First-principles data

SrCuZnF7 (C2/c)
functional: r2SCAN
magnetic moment: 0.20 μB per atom

rhombohedral Zr<sub>2</sub>AgB<sub>3</sub> (R-3m, #166), compare: mixture
functional: RPBE against the same mixture relaxed again
energy in RPBE above the mixture of its competing phases: 31 meV per atom

tetragonal ZrFe<sub>2</sub>Cu (P-4m2, #115)
functional: r2SCAN
formation energy: -0.14 eV per atom

rhombohedral Zn<sub>3</sub>Mo<sub>2</sub>N<sub>4</sub> (R3m, #160)
functional: r2SCAN
magnetic moment: 0.00 μB per atom

tetragonal AgHg<sub>2</sub>GaTe<sub>4</sub> (I-42m, #121)
functional: r2SCAN+rVV10
magnetic moment: 0.00 μB per atom

RbSc2PS2 (P-3m1)
functional: r2SCAN+rVV10
density: 3.37 g/cm³
energy above competing phases: 11 meV/atom
cohesive energy: 5.06 eV/atom

orthorhombic Nb<sub>3</sub>SiC (Cmcm, #63)
functional: r2SCAN
formation energy: -0.71 eV per atom

orthorhombic Co<sub>2</sub>FeSbO<sub>6</sub> (Pna2<sub>1</sub>, #33)
functional: r2SCAN+U
shear modulus: 57 GPa
Young's modulus: 153 GPa